DFT results

We ran the study of adsorption in HSE06 (starting from r2SCAN+rVV10's structures) on the (0001) surface of CuGeAsTe in P-3m1 and found that its HSE06 adsorption energy of COOH is -0.23 eV, its HSE06 adsorption energy of HCOO is 0.14 eV and its E_ads(COOH) − E_ads(HCOO) (HSE06) is -0.37 eV.